Calculated properties

1. Y6CoCu5 in Immm: GGA-PBEsol bulk modulus B_0 81 GPa
2. Ga3Al2N2As3 in R3m: PET-OMAD-S (machine-learned potential) bulk modulus B_0 91 GPa
3. SrYZn2Ga2 in P-3m1: MACE-MPA-0 (machine-learned potential) bulk modulus B_0 49 GPa
4. Mg4NiCu2 in R-3m: GGA-PBEsol bulk modulus B_0 66 GPa
5. Ca2Pd2In in C2/c: r²SCAN bulk modulus B_0 64 GPa
6. Sb2Te5 in C2/m: MACE-MPA-0+D3(BJ) (machine-learned potential) (remark: doubtful: it relaxed to a cell whose proportions differ from the given one's by over 8%) bulk modulus B_0 23 GPa
7. Bi3SbS2Te4 in Pm: rVV10 bulk modulus B_0 31 GPa
8. HfTi3P5 in Cm: PET-MAD-S 1.6 (machine-learned potential) bulk modulus B_0 104 GPa